{"compound": "Y2AlCrO6", "space_group": "P21/c", "system": "interstitial H", "method": "r²SCAN+U", "binding energy E_b of one inserted H atom [eV]": -2.56, "effective volume of one added hydrogen atom [Å³]": 9.8, "total magnetic moment of the cell with one extra H atom relative to the pristine cell [μ_B]": 1}
{"compound": "TiNbC2 (titanium niobium carbide)", "space_group": "I41/amd, tetragonal", "system": "H interstitial defect (H_i)", "method": "r²SCAN", "remark": "in a cell of 16 atoms", "binding energy E_b of one inserted H atom [eV]": -1.42, "effective volume of one added hydrogen atom [Å³]": 2.9}
{"compound": "Sc12V8C19 (scandium vanadium carbide)", "space_group": "R-3m, rhombohedral", "system": "H interstitial defect (H_i)", "method": "LDA", "binding energy E_b of one inserted H atom [eV]": 1.52, "effective volume of one added hydrogen atom [Å³]": -0.9, "total magnetic moment of the cell with one extra H atom relative to the pristine cell [μ_B]": 0.00}
{"compound": "Ni24Ru3OsZn4", "space_group": "Amm2", "system": "interstitial H", "method": "r²SCAN", "binding energy E_b of one inserted H atom [eV]": 0.01, "effective volume of one added hydrogen atom [Å³]": 1.5, "total magnetic moment of the cell with one extra H atom relative to the pristine cell [μ_B]": -1.48, "decrease in total magnetic moment on adding one H atom [μ_B]": 1.48}